DFT results

IrCu4 [Immm, #71]; DFT (r2SCAN) (remark: doubtful: it includes the strain energy of another functional's geometry); ΔH_f: 0.1 eV per atom
TaMnNi6 [P4/mmm, #123]; rVV10; ΔH_f: -0.2 eV per atom
CdLi5 [P-62m]; PET-MAD-S 1.6 (machine-learned potential); ΔH_f: -0.1 eV per atom
Y3Ni4Pb4 [Immm, #71]; hybrid DFT (HSE06); ΔH_f: -0.4 eV per atom